DFT results

formula	symmetry	theory	remark	magnetic moment per atom [μB per atom]
Hf9Ta7N24	No. 148	r2SCAN	-	0.00
Mn6Fe4Ge5Si	Cm	r2SCAN	-	0.00
In2P3N7	No. 15	r2SCAN	-	0.00
Mg11CdSb6N18	No. 1	r2SCAN	-	0.00
A15 Mo3Sn	No. 223	PBEsol	-	0.00
Ru4GaAl4Ge	No. 99	r2SCAN	-	0.00
MgNb2Se4	No. 60	r2SCAN	-	0.00
Pb2Bi2Cu2O4TeSe	No. 129	r²SCAN+rVV10	-	0.00
Ac4SbSi2O8F	P21/m	r2SCAN	-	0.00
LaRe4Ge2	Pnnm	PBEsol	-	0.00
Ta3Ni11Te2	I4/mmm	r2SCAN	-	0.00
BaCu2O4	No. 74	HSEsol	-	0.00
monoclinic Cu2GeS3	No. 9	HSE06	-	0.00
Cu2Ta4O11	No. 20	HSE06	-	0.00
K3Na3AlO4F	P63mc	r2SCAN	-	0.00
Cs2S4O13	P-1	r²SCAN+rVV10	-	0.00
Ni3VW2O12	No. 13	r2SCAN	the magnetic order is undecided	0.06
NdBi11SbOSe7	No. 8	r2SCAN	4f moments left out	0.00
VRu2Os3	No. 189	r2SCAN	-	0.00
Sr2SnO3	No. 14	r2SCAN	-	0.00
LaNbO4	No. 13	r²SCAN+rVV10	-	0.00
AgRhS2	No. 166	r²SCAN+rVV10	-	0.00
RbNi12Be8CdAs4	No. 47	r2SCAN	-	0.00
PdTl2	No. 140	PBEsol	-	0.00
Ba2AgBiO6	No. 225	r²SCAN+rVV10	-	0.00
Co3PdPt2	P4/mmm	r2SCAN	-	1.22
Zr13Te18	P-31m	r²SCAN+D3	the magnetic order is undecided	0.00
Re2BC	No. 187	r2SCAN	-	0.00
ZrPtGe	No. 189	r2SCAN	-	0.00
Ni5Pd7	No. 12	r2SCAN	-	0.57
BaSr4ZnBeTiN6	No. 129	r2SCAN	-	0.00
CuMgHgInTe4	No. 82	HSE06	-	0.00